Computed values

[RPBE//rev-vdW-DF2] reaction Ni(dmap)2* → Ni(dmap)* + dmap* on Ni/Si-terminated NiSi(111) precovered with 7.8 Ni per nm², 1.54 nm² cell, dmap: 1-dimethylamino-2-propoxide (remark: the barrier may be too high, as the path starts above the reactants' lowest state; DFT didn't follow the whole path): activation energy from the adsorbed reactant = 0.31 eV, apparent activation barrier, referenced to the gas-phase reactant = -0.62 eV
[RPBE//rev-vdW-DF2] the reaction IrCp(CO)2* → IrCp(CO)* + CO* on Ir(111) precovered with 5.6 NH per nm², 1.61 nm² cell (remark: the layer rearranges into a lower form than its reference; the layer has a lower arrangement that the search missed; counts from the reactant's rearranged layer; the top may be too high, as its layer is in a higher form than the reactant's; the search may have missed a lower arrangement of the layer): activation energy from the adsorbed reactant = 0.58 eV
[rev-vdW-DF2] amorphous SiO2 surface carrying 4.1 × 10¹⁴ OH/cm², band of the Si-O stretch of OH bonded to Si (the lower in wavenumber of 2 such; one mode per cell) at the reacting site after the step O-H* + O-Hf(OH)3* → (O)2Hf(OH)2* + H2O (earlier: HfCl4 binds at O-H and loses Cl as HCl, then H2O replaces the grafted group's Cl with OH, releasing HCl (three times)), slab model with a cell area of 1.5 nm² (remark: such values missed their lab check in r2SCAN+rVV10; one small patch, and a learned potential made the glass; the product may have lower forms): harmonic vibrational frequency = 979 cm⁻¹
[DFT-r2SCAN] tantalum nitride (TaN) [P-6m2, hexagonal], free-standing (0001) slab, 1.3 nm thick,, ordered array of 6.7 oxygen adatoms per nm² on the upper face of 9 atomic layers ending in tantalum on both sides: perpendicular offset Δz of O above the highest-lying atom of the film = 1.16 Å, shortest O–Ta adsorbate–substrate distance = 2.00 Å